Calculated properties

compound, space group, case, theory, remark, surface energy [J/m2], experiment
Sr2SeS, P4/mmm, "(110) surface, 6.2 Å film", LDA, doubtful: it includes the strain energy of another functional's geometry, 0.54, -
HfTiN, Cmmm, "(010) surface, 11.2 Å film", MACE-MPA-0 (machine-learned potential), -, 2.33, -
tetragonal CuZr₂(001) surface, -, 16.6 Å thick film, GGA-PBEsol, -, 2.31, -
2H-CuInO₂(112̄0) surface, "P6₃/mmc, hexagonal", 8.4 Å thick film, r2SCAN+rVV10, -, 1.24, -
CuMnAs(100) surface, "P4/nmm, tetragonal", 5.3 Å thick film, GGA-PBEsol, not the ground state, 1.17, -
ordered Ga₀.₅Al₀.₅N(010) surface, "Pmc2₁, orthorhombic", 16.5 Å thick film, GGA-PBEsol, doubtful: it includes the strain energy of another functional's geometry, 1.91, -
Ga3AsSb2, Imm2, "(100) surface, 6.4 Å film", GGA-PBE, -, 0.49, -
CoPt2Cu, Pmmm, "(110) surface, 6.5 Å film", revPBE, doubtful: it includes the strain energy of another functional's geometry, 1.63, -
Sn2SiC, R3m, "(11-20) surface, 5.8 Å film", LDA, -, 0.84, -
rutile TiO2, P42/mnm, "(100) surface, 11.6 Å film", GGA-PBE, -, 0.63, "TiO2 (rutile, P42/mnm): mean surface energy = 2.2 J/m² (surface enthalpy)"
InGa₂P₃(110) surface, "Cmc2₁, orthorhombic", 3.9 Å thick film, PBEsol+D3, doubtful: it includes the strain energy of another functional's geometry, 0.75, -
HfMoN₂(112̄0) surface, "P6̄m2, hexagonal", 6.0 Å thick film, PET-OMat-S (machine-learned potential), -, 1.11, -